ωB97M-V/SMD//B3LYP-D4 predicts that the intermediate of Si-Si bond oxidation by ClO⁻ in water, computed on the Si(SiH₃)₃-SiH₃ cluster model of silicon (3 further explicit waters, etchant at 1 mol/L, multistep oxidation; at this point: with the bond whole) has a Si(central)–Si(leaving) Wiberg index of 0.95, a net atomic charge of the silicon centre from intrinsic atomic orbitals of -0.20 e and a charge of the departing Si atom in the intrinsic atomic orbital basis of 0.52 e.

harmonic transition-state theory on RPBE//rev-vdW-DF2 predicts that the surface reaction SiH(CH₃)₂_ads → SiHCH₃_ads + CH₃_ads over Pt(111) (remark: an earlier saddle may be higher; a reactant or product has no intact minimum; further bonds break past the saddle) has a lg(k_fwd/s⁻¹) at 200 °C of 8.7, a lg(k_fwd/s⁻¹) at 300 °C of 9.2 and a lg(k_fwd/s⁻¹) at 400 °C of 9.6.

DFT-HSE06 gives an As dangling bond (backed by two Ga and one In) with Se in place of the As near the interface of Al2O3 on In0.5Ga0.5As(110) (0.6 Å into the In₀.₅Ga₀.₅As from interface 1, its upper (110) face against Al₂O₃) (remark: one site in one model; the defect moves or rebonds away from this site; not checked against measurements) a passivation reaction energy (negative if exothermic) exchanging atoms with trigonal Se and grey As (Fermi level at mid-gap of In0.5Ga0.5As) of -0.75 eV.

one-shot HSE06 on r2SCAN+rVV10 orbitals and geometries predicts that a free-standing (111) film of 5 cation layers cut from polar orthorhombic (Pca21) Hf0.5Zr0.5O2 (polar axis c, Hf and Zr in alternate planes, with 4 H2O taken up on each face and 1 × (H⁺ taken off on the positive face and H⁺ added on the negative face) per 45 Å² cell) (remark: not checked against measurements; some molecules are loosely bound and turn easily; sensitive to the arrangement of H; the k-mesh can miss a band edge) has an electron affinity (positive polarization face) of 1.50 eV.

harmonic transition-state theory on r2SCAN+rVV10//rev-vdW-DF2 predicts that the reaction RhCl(CO)2* → RhCl(CO)* + CO* on Rh(211) precovered with 3.7 Si per nm² (1.07 nm² cell) (remark: the same calculation in rev-vdW-DF2 missed its lab check on clean surfaces' barriers; the slab's lower magnetic state isn't used; may be too fast, as any rise to the separated fragments isn't counted) has a log10 of the reaction probability per incident gas molecule at 300 °C of 0.0.

DFT-r2SCAN gives a C–Ca defect pair (C_O–Ca_Ga) in beta-Ga₂O₃ in C2/m (lowest formation energy configuration for each q) (remark: the supercell may bias an open shell's anisotropy; not checked against measurements) a dE_f/dε for biaxial strain in the (001) plane, tension positive, q = 0 of -206 meV/% and a dE_f/dε (uniaxial stress ∥ [100], tensile ε > 0, q = 0) of -16 meV/%.

RPBE//rev-vdW-DF2 predicts that MoCl5 adsorbed on Si-terminated Mo3Si(110) precovered with 14.8 H per nm² (1.35 nm² cell) (remark: the same calculation in rev-vdW-DF2 missed its lab check on clean surfaces; the layer rearranges into a higher form than its reference, and a lower one may exist) has an E_ads (negative if bound) of -1.35 eV.

DFT-PBEsol predicts that an ordered alloy with Sb substituting for 1 of 16 Mo atoms in Mo in Im-3m (neutral Mo₁₅Sb supercell, space group Pm-3m) has an average lattice parameter a referred to the host unit cell of 3.147 Å.

DFT-PBEsol gives the band of the bend of OH bonded to Hf and two La (the highest in wavenumber of 4 such; one mode per cell) at the reacting site before the step O-HfCl3* + H2O → O-HfCl2(OH)* + HCl (earlier: HfCl4 binds at O-H and loses Cl as HCl) on hydroxylated h-La₂O₃(0001) (10.0 OH nm⁻²) (1.2 nm² surface cell) (remark: not checked against measurements; one of several forms of this termination) an out-of-plane IR intensity per cell of 34 km/mol.

PBE0-D3(BJ) on r2SCAN+rVV10 geometries predicts that one Ne atom in amorphous Al3O3N (remark: not checked against measurements; a learned potential made the glass; in some cells the top is approximate, as no saddle converged, or what the saddle joins is unconfirmed, or the barrier is only a lower bound for its path) has a gas permeation barrier, taken as the maximum insertion energy along the easiest path through the glass with respect to the free gas (median of 5 supercells) of 3.09 eV and a median diffusion barrier over 5 cells (highest point on the lowest-barrier path through the glass, relative to the lowest-energy site) of 2.36 eV.

DFT-HSE06 predicts that Ir on Ti's site in rutile TiO2 in P42/mnm (charge +3, spin 1, about D2h symmetry, nucleus: O with 3 Ti at 1.93 to 2.01 Å, 3.5 Å from the atom with the most spin, mean of 4 alike) (remark: the ground state is unsure; the sign means little, as η is near 1) has an oxygen-17 quadrupole coupling constant (QCC) of -1.44 MHz and a nuclear quadrupole coupling asymmetry η of 0.92.

TASK gives H_i near the a-ZrO₂/a-Al₂O₃ interface (1.4 Å inside a-Al₂O₃ from interface 2, coordinated by 1 O (q = +1) or 1 Zr (q = -1)) (remark: one site in one model; includes a wider rearrangement of the stack; the H stays a proton, with its electrons on the stack's own atoms; its depth differs with its charge; the same calculation in HSE06 missed its lab check) an effective correlation energy U (negative for negative-U behavior), charge state 0 of -1.71 eV.

LAK on r2SCAN geometries gives a Ga atom (bonded to 4 O at 1.84 to 1.89 Å) in amorphous multicomponent oxide with In, Ga and Zn cations in a mole ratio of 3:2:1 (pristine structure from quench run 5) (remark: such values missed their lab check; a learned potential made the glass) a ⁷¹Ga quadrupolar coupling constant C_Q of 7.2 MHz.

r2SCAN+rVV10 predicts that the ligand transfer F* + BCl3 → Cl* + BFCl2, which hands Cl to a top Y atom (originally bonded to 3 O and 3 F) on Y₂O₃(111) (bixbyite, Ia-3, fluorinated surface, 3.1 F/nm²) (1.94 nm² supercell) has a Bader charge of the reacting Y atom in the activated complex of 2.20 e, a Bader charge of the reacting F atom in the activated complex of -0.89 e, a Bader charge of the reacting B atom in the activated complex of 2.19 e and a Bader charge of the reacting Cl atom in the activated complex of -0.72 e.

r2SCAN ΔSCF on r2SCAN+rVV10 geometries predicts that a Si atom (bonded to N and 3 C; one of 2 alike) of intact adsorbed SiMe3(NHSiMe3) on clean Ta(110) surface (surface coverage 0.81 nm⁻²) (remark: not checked against measurements) has a core-level Si 2p3/2 binding-energy shift (relative to Si bonded to N and 3 C in gaseous SiMe3(NHSiMe3), after adding the adsorbate-free surface's work function) of 0.41 eV, an initial-state part of the Si 2p3/2 shift (relative to Si bonded to N and 3 C in gaseous SiMe3(NHSiMe3), after adding the adsorbate-free surface's work function) of 2.26 eV and a final-state (screening) part of the Si 2p3/2 shift (relative to Si bonded to N and 3 C in gaseous SiMe3(NHSiMe3), after adding the adsorbate-free surface's work function) of -1.85 eV.

ωB97M-V/C-PCM//B3LYP-D4 gives OH⁻-induced splitting of Si(OH)₃-OSi(OSiH₃)₃ (SiO₂ model cluster) at its Si–O bond under aqueous conditions (associative pathway, 3 additional explicit waters, etchant concentration 1 mol/L) (remark: this method missed its lab check; the change with temperature is unreliable) a log10 of the pseudo-first-order Eyring rate constant per bond in s⁻¹ at 80 °C and 1 mol/L etchant of 6.7.

r2SCAN+rVV10 gives Cu₂O(111) (initially clean) + 9.7 HBr(ads) per nm² (1.24 nm² supercell) (remark: a rebuilt layer, which a real surface needn't reach) a mean QTAIM (Bader) atomic charge in the starting surface, surface Cu subsequently bonded to 1 added Br of 0.43 e, a mean Bader charge of surface Cu bonded to 1 added Br, after modification of 0.49 e, a mean length of the intact back bonds to Cu, O before the modification (surface Cu bonded to 1 Br of the added atoms) of 2.314 Å and a mean length of the intact back bonds to Cu, O after the modification (surface Cu bonded to 1 Br of the added atoms) of 2.409 Å.

DFT-r2SCAN gives a Ga atom (bonded to 4 O; 3.47 Å from the defect) at an O vacancy (charge 0; the missing O was bonded to 3 Ga; nearest metals Ga at 1.4 Å, Ga at 1.7 Å, Ga at 2.4 Å, Ga at 3.5 Å and In at 3.6 Å) in amorphous multicomponent oxide with In, Ga and Zn cations in a mole ratio of 1:4:1 (remark: such values missed their lab check; a learned potential made the glass) a ⁷¹Ga quadrupolar coupling constant C_Q of -11.6 MHz and an asymmetry parameter of the nuclear quadrupole interaction of 0.67.

r2SCAN+rVV10 predicts that a single Bi adatom at an A step (with a square microfacet) of Ag(111) (remark: this method missed its lab check on metal adatoms) has an atomic adsorption energy at the ascending step edge, relative to the free atom (negative if bound) of -3.335 eV.

optB88-vdW//rev-vdW-DF2 gives SiH₂Cl₂ on Ni-terminated δ-Ni₂Si(100) (b < a < c setting) with 5.7 Cl nm⁻² preadsorbed (supercell area of 1.05 nm²) (remark: the same calculation in rev-vdW-DF2 missed its lab check on clean surfaces; the layer rearranges into a higher form than its reference, and a lower one may exist; it may split as it lands) an adsorption energy difference from the bare surface (positive if weaker) of 0.52 eV.

DFT-HSE06 predicts that P on Cl's site in free-standing monolayer ZrNCl (β) (remark: such sites, shapes and spins missed their lab check) has a total spin moment, charge state +2 of 0.0 Bohr magnetons, a nearest-neighbor P–N distance in charge state +2 of 1.76 Å, a net atomic charge of P from Bader analysis, charge state +2 of 0.72 e, a total spin moment, charge state +1 of 1 Bohr magnetons, a nearest-neighbor P–N distance in charge state +1 of 1.78 Å and a net atomic charge of P from Bader analysis, charge state +1 of 0.18 e.

DFT-r2SCAN predicts that O-deficient, Ba-doped monoclinic HfO₂ (P21/c), 6.25% of cation sites holding Ba and 3.12% of O sites empty for charge neutrality (epitaxially strained to the (111) plane of the polar phase at -2% biaxial strain, in its own lowest-energy orientation, single Hf₃₀Ba₂O₆₂ SQS) (remark: not checked against measurements; the monoclinic phase is strongly distorted) has a shortest pseudocubic lattice parameter of 5.075 Å, an intermediate pseudo-cubic cell parameter of 5.188 Å and a longest cell edge in the pseudocubic setting of 5.354 Å.

DFT-HSE06 gives Be on Ga's site next to a vacancy of As in zinc-blende GaAs in F-43m (charge +1, spin 1/2, about Cs symmetry, nucleus: Ga with 3 As at 2.45 to 2.46 Å, with the most spin) (remark: this charge is never the stable one; the isotropic part lacks core polarization) a gallium-69 contact hyperfine constant of 898 MHz and an axial hyperfine coupling constant b of ⁶⁹Ga (with A∥ = a + 2b) of 72.6 MHz.

r2SCAN+rVV10 predicts that the band of the rock of CH3 bonded to N (mixed with the antisymmetric deformation of CH3 bonded to N; the highest in wavenumber of 3 such; 3 modes per cell) at the reacting site after the step O-H* + HfCp(NMe2)3 → O-Hf(NMe2)3* + CpH on α-cristobalite SiO2(101) with 4.9 single silanols per nm² (1.6 nm² cell) (remark: not checked against measurements; the product may have lower forms) has an out-of-plane IR intensity per cell of 12 km/mol.